Simulation summary

Crystal & System & Functional & Remark & Result \\
\hline
reaction Si3H8* → SiH3SiH2* + SiH3* on Ni-terminated δ-Ni2Si(100) (axes b < a < c) precovered with 2.9 PF3 per nm² & simulation cell of 1.05 nm² in the surface plane & harmonic transition-state theory on r2SCAN+rVV10//rev-vdW-DF2 & the same calculation in rev-vdW-DF2 missed its lab check on clean surfaces' barriers; the layer rearranges into a higher form than its reference, and a lower one may exist; an adsorbate has partly split; it may split as it lands; the barrier may be too low, as DFT didn't follow the whole path & log10 of the forward rate constant in s⁻¹ at 200 °C 8.5; log10 of the forward rate constant in s⁻¹ at 300 °C 9.2; log10 of the forward rate constant in s⁻¹ at 400 °C 9.7 \\
dissociation of adsorbed N2H4 into adsorbed NH2NH and H on Ir(211) at an EtCp precoverage of 1.6 nm⁻² & simulation cell of 1.82 nm² in the surface plane & r2SCAN+rVV10//rev-vdW-DF2 & not checked against measurements & reaction energy E_rxn, non-interacting separate adsorbates -0.80 eV \\
SiO2(101) (α-cristobalite, 4.9 single silanols/nm²) & band of the bend of CH bonded to two C and Hf (the 5th highest in wavenumber of 7 such; one mode per cell) at the reacting site after the step O-H* + Hf(MeCp)2Me(OMe) → O-Hf(MeCp)Me(OMe)* + MeCpH, lateral cell size 1.6 nm² & DFT-PBEsol & such values missed their lab check in r2SCAN+rVV10; the product may have lower forms & harm. freq. 881 cm^-1 \\
polar Pca2₁ HfO2 containing La on 6.25% of cation sites together with compensating O-site vacancies on 1.56% of O sites & (111) film, -3% biaxial strain, Hf30La2O63 SQS cell, homogeneous polarization switching via Pbcm with O crossing the cation planes & DFT-r2SCAN & the same calculation in r2SCAN+rVV10 missed its lab check; real films switch at far lower fields & intrinsic Ec from the steepest slope of the path (forward) 15.3 MV/cm; intrinsic coercive field from the maximum slope of the switching path, backward 16.9 MV/cm \\